Calculated properties

orthorhombic FeHf3N in Cmcm, aluminum atom occupying an iron lattice site, 1-in-6 replacement
functional: r²SCAN+rVV10
electronic DOS in a window of about ±0.4 eV centered on the Fermi energy: 0.559 states/eV per atom

tetragonal In5Hf4Sc in P4/mmm, neutral hafnium antisite on the scandium site, supercell size: 40 atoms
functional: vdW-DF-cx
electronic DOS in a window of about ±0.4 eV centered on the Fermi energy: 0.693 states/eV per atom

Rh5Pt2 in I4/mmm
functional: r²SCAN+SOC
electronic DOS in a window of about ±0.4 eV centered on the Fermi energy: 1.377 states/eV per atom

cubic Sn3La4 in I-43d
functional: DFT (PBEsol)
remark: doubtful: the average over energy may be far from the value at the Fermi level itself, and can even change the other way
electronic DOS in a window of about ±0.4 eV centered on the Fermi energy: 0.699 states/eV per atom